First-principles data

| crystal | symmetry | functional | (ρλ)_max (worst transport axis) [×10⁻¹⁶ Ω m²] |
|---|---|---|---|
| Ca2Rh3PtGe4 | No. 115 | r2SCAN | 24.2 |
| Y5Mo2C7 | No. 65 | r2SCAN | 90.5 |